1. H4SeY2 [R-3m]: r2SCAN meta-GGA electron effective mass m* 0.55 m_0
2. ordered MnS0.75Se0.25 [P3m1], keeping the Cd4S3Se lattice: DFT (PBEsol) (remark: doubtful: the gap is so narrow that the bands may be inverted) electron effective mass m* 2.00 m_0
3. HfO6Pb2Ti [P4/mmm]: WC (remark: doubtful) electron effective mass m* 0.75 m_0
4. CuLaOTe [P4/nmm]: r2SCAN meta-GGA electron effective mass m* 0.45 m_0
5. C10H15N3O8 [P1]: rVV10 (remark: doubtful) electron effective mass m* 4.36 m_0
6. AlGaS2 [Cm]: mBJ (remark: doubtful) electron effective mass m* 0.59 m_0
7. LiLu2NbO6 [P21/c], biaxially strained by -0.8% in the (010) plane: r²SCAN+SOC electron effective mass m* 1.30 m_0
8. AsS2 [C2/m], +2% uniaxial strain along [010]: rev-vdW-DF2 electron effective mass m* 0.43 m_0
9. Ag2HgSSiTe3 [Cm]: MS-PBEl electron effective mass m* 0.12 m_0
10. As3H4MnNS6 [R3], biaxially strained by +2.25% in the (0001) plane: r²SCAN+rVV10 electron effective mass m* 0.92 m_0
11. Ba2GaO6Ta [Fm-3m]: r2SCAN meta-GGA (remark: doubtful) electron effective mass m* 1.24 m_0
12. MgNa2S3SeZr [P1]: DFT (PBEsol) electron effective mass m* 0.50 m_0
13. Ge3H10Cl2N2O4 [P-1]: rVV10 (remark: doubtful) electron effective mass m* 0.96 m_0
14. CuZnAlSe3 [Cm]: r2SCAN meta-GGA electron effective mass m* 0.13 m_0
15. BaCdSe4Ti [P21/m], keeping the BaSrTiSe4 lattice: DFT (PBEsol) (remark: doubtful: a control may not isolate what it is meant to, or may not be quite as described) electron effective mass m* 0.88 m_0
16. HgPbS2 [P3m1]: r2SCAN meta-GGA electron effective mass m* 0.20 m_0
17. AlP [F-43m], keeping the AlAs lattice: AM05 electron effective mass m* 0.35 m_0
18. Mo3SSe5 [Cm], biaxially strained by -1.5% in the (001) plane: r²SCAN+D3(BJ) (remark: doubtful) electron effective mass m* 0.60 m_0
19. Cs4Ag2PAs [Amm2], +0.8% biaxial strain in the (100) plane: DFT (PBEsol) (remark: doubtful) electron effective mass m* 0.36 m_0
20. Cl4CsCu4I2Rb [Pm]: DFT (PBEsol) electron effective mass m* 0.37 m_0
21. N [Immm], at 1.5 GPa: rev-vdW-DF2 (remark: doubtful: two programs disagree under rev-vdW-DF2) electron effective mass m* 1.64 m_0
22. C24H10F24N10Ir2 [P-1]: rVV10 (remark: doubtful) electron effective mass m* 4.86 m_0
23. C6Cl2N2S4 [P21/c], biaxially strained by +2.4% in the (001) plane: HSE06+D3 (remark: doubtful) electron effective mass m* 1.90 m_0
24. Be3MgSe4 [P-43m], biaxially strained by -3% in the (001) plane: rSCAN electron effective mass m* 0.41 m_0
25. ordered Cd0.8Mg0.2S [I-4m2]: TASK electron effective mass m* 0.25 m_0
26. InSeBr [P63mc]: DFT-LDA (remark: doubtful) electron effective mass m* 0.42 m_0
27. GeS2 [I-42d], -1% biaxial strain in the (100) plane: GLLB-SC electron effective mass m* 0.93 m_0
28. HSScSe [Cmc21], biaxially strained by +2% in the (010) plane: r²SCAN+rVV10 electron effective mass m* 1.05 m_0
29. BaPb3O4 [P-62c]: WC electron effective mass m* 0.30 m_0
30. ILi4N [P4/nmm]: HSE06+D3(BJ) electron effective mass m* 0.43 m_0
31. CF2La2 [R-3m]: r²SCAN+D3(BJ) (remark: doubtful: two programs disagree under rev-vdW-DF2) electron effective mass m* 0.57 m_0
32. BaHfSe3 [Amm2]: SCAN electron effective mass m* 0.23 m_0